DFT results

Compound, Space group, System, Method, Remark, Integrated spin magnetization in the atom's Voronoi volume [electrons]
quartz (silicon dioxide), P3_221, "B atom occupying a Si lattice site paired with a H interstitial defect, charge +1, spin 1/2, about C1 symmetry, nucleus: Si with 4 O at 1.59 to 1.71 Å, 1.71 Å from the atom with the most spin", DD-PBE0 on HSE06 geometries, "HSE06, which gave the structure, may spread the hole too far", -0.006